Simulation summary

Q: What does HSE06 on r2SCAN+rVV10 geometries give for a free-standing (111) film of 3 cation layers cut from monoclinic (P21/c) Hf0.5Zr0.5O2 (Hf and Zr in alternate planes, with 4 H2O taken up on each face per 49 Å² cell) (remark: this method missed its lab check; sensitive to the arrangement of H; the k-mesh can miss a band edge)?
A: The ionisation energy (from the bulk band edge, face with the higher vacuum level) is 7.10 eV and the ionisation energy (from the bulk band edge, face with the lower vacuum level) is 6.99 eV.

Task: estimate the r2SCAN+rVV10 result for a free-standing (010) film of 6 cation layers cut from polar orthorhombic (Pca21) ZrO2 (polar axis c, with 1 HCl taken up on each face per 27 Å² cell) (remark: not checked against measurements; sensitive to the arrangement of H; the k-mesh can miss a band edge).
Answer: ionisation energy (mean of both faces) 7.81 eV, electron affinity (mean of both faces) 3.94 eV and computed band gap (counting any surface states) 3.87 eV

Q: What does one-shot HSE06 on r2SCAN+rVV10 orbitals and geometries give for a substrate-free HfO2 film 2 cation layers thick, cut parallel to the (-111) plane of the monoclinic P21/c crystal (bare) (remark: not checked against measurements; the k-mesh can miss a band edge)?
A: The ionisation energy (mean of both faces) is 7.53 eV, the electron affinity (mean of both faces) is 2.01 eV and the computed band gap (counting any surface states) is 5.52 eV.